TcTa (Pm3̄m), spin-orbit: if heavy by the bands' velocities (r²SCAN, with PBEsol's spin-orbit correction) → plasma energy in r2SCAN, with any correction for spin-orbit coupling 5.24 eV
MgNi2Sn (Fm-3m), spin-orbit: if heavy by the bands' velocities (r²SCAN, with PBEsol's spin-orbit correction) → plasma energy in r2SCAN, with any correction for spin-orbit coupling 6.49 eV
HfMgH₄ (R3̄m), spin-orbit: if heavy by the bands' velocities (r²SCAN, with PBEsol's spin-orbit correction) → plasma energy in r2SCAN, with any correction for spin-orbit coupling 3.78 eV
PtCu3 (Pm-3m), spin-orbit: if heavy by the bands' velocities (r²SCAN, with PBEsol's spin-orbit correction) → plasma energy in r2SCAN, with any correction for spin-orbit coupling 6.46 eV
AlCr₈Ta₃ (P3m1) by the bands' velocities (r²SCAN, with PBEsol's spin-orbit correction) → plasma energy in r2SCAN, with any correction for spin-orbit coupling 2.82 eV
TaSiAs (P4/nmm), spin-orbit: if heavy by the bands' velocities (r²SCAN, with PBEsol's spin-orbit correction) → plasma energy in r2SCAN, with any correction for spin-orbit coupling 2.22 eV
TaNb2Mo3 (P-3m1), spin-orbit: if heavy by the bands' velocities (r²SCAN, with PBEsol's spin-orbit correction) → plasma energy in r2SCAN, with any correction for spin-orbit coupling 7.48 eV
Au₂Hf (P6₂22), spin-orbit: if heavy by the bands' velocities (r²SCAN, with PBEsol's spin-orbit correction) → plasma energy in r2SCAN, with any correction for spin-orbit coupling 2.63 eV
HgNbHf₂B₄ (P6̄m2), spin-orbit: if heavy by the bands' velocities (r²SCAN, with PBEsol's spin-orbit correction) → plasma energy in r2SCAN, with any correction for spin-orbit coupling 4.31 eV
ZnRh₂Th (P4/mmm), spin-orbit: if heavy by the bands' velocities (r²SCAN, with PBEsol's spin-orbit correction) → plasma energy in r2SCAN, with any correction for spin-orbit coupling 3.19 eV
W₄Ta₅B₂ (Cmmm) by the bands' velocities (r²SCAN, with PBEsol's spin-orbit correction) → plasma energy in r2SCAN, with any correction for spin-orbit coupling 5.00 eV
ordered Hf₀.₂₅Zr₀.₇₅N (P3̄m1), spin-orbit: if heavy by the bands' velocities (r²SCAN, with PBEsol's spin-orbit correction) → plasma energy in r2SCAN, with any correction for spin-orbit coupling 2.03 eV